Simulation summary

According to r²SCAN+rVV10 shifted to the HSE06 gap, C₁₄H₁₈Br₄GeN₂ (C2/m, monoclinic) has an index of refraction for b-polarized light (589 nm) of 1.77, a refractive index na at 589 nm of 1.91 and a n(589 nm, E ⊥ ab) of 1.97.
At the r²SCAN+rVV10 shifted to the HSE06 gap level, Y₂Tl₂Te₃Se (P3m1, trigonal) shows a refractive index at 589 nm (E ⊥ c) of 3.23 and a refractive index for 589 nm light polarised parallel to the c-axis of 3.35.
According to r²SCAN+rVV10 shifted to the HSE06 gap, ZrRb₂TeS₂ (Cmcm, orthorhombic) has a refractive index na at 589 nm of 2.30, an index of refraction for b-polarized light (589 nm) of 2.59 and a refractive index for 589 nm light polarised parallel to the c-axis of 2.62.
According to r²SCAN shifted to the HSE06 gap + spin-orbit coupling, Bi₂O₂ICl (P4mm, tetragonal) has a refractive index at 589 nm (E ⊥ c) of 2.93 and a refractive index for 589 nm light polarised parallel to the c-axis of 2.64.
According to r²SCAN+rVV10 shifted to the HSE06 gap, Na₂KAsS₄ (I4̄2m, tetragonal) has a refractive index at 589 nm (E ⊥ c) of 2.06 and a refractive index for 589 nm light polarised parallel to the c-axis of 2.02.
At the r²SCAN shifted to the HSE06 gap level, the rubidium cadmium hydride Rb₃CdH₅ (I4/mcm, tetragonal) shows a refractive index at 589 nm (E ⊥ c) of 1.74 and a refractive index for 589 nm light polarised parallel to the c-axis of 1.76.
At the r²SCAN shifted to the HSE06 gap level, BaYbCN₂Cl₂ (Cm, monoclinic) shows an index of refraction for b-polarized light (589 nm) of 1.83, an index of refraction at 589 nm for light polarized 28° from the c-axis of 1.86 and a refractive index at 589 nm for light polarized at 20° to a of 2.06.
According to r²SCAN+U shifted to the HSE06 gap, the vanadium tungsten oxide VWO₄ (I4₁md, tetragonal) has a refractive index at 589 nm (E ⊥ c) of 2.15 and a refractive index for 589 nm light polarised parallel to the c-axis of 2.56.